Simulation summary

## CCHCHCHCO(a) → CHCHCHC(a) + CO(a) on the nickel (111) surface
harmonic transition-state theory on optB88-vdW//rev-vdW-DF2 results
remark: the same calculation in rev-vdW-DF2 missed its lab check on barriers
log10 of the forward rate constant in s⁻¹ (200 °C): 8.5
log10 of the forward rate constant in s⁻¹ (300 °C): 9.4
log10 of the forward rate constant in s⁻¹ (400 °C): 10.0
log10 of the backward rate constant in s⁻¹ (300 °C, per site at unit coverages): 2.6